With vdW-DF3-opt1, we obtain for Bi2InS4Cl (C2/m) an average volume per atom of 23 Å^3/atom.
With rev-vdW-DF2, we obtain for Br6 Pd1 S2 (P-1) an average volume per atom of 28 Å^3/atom.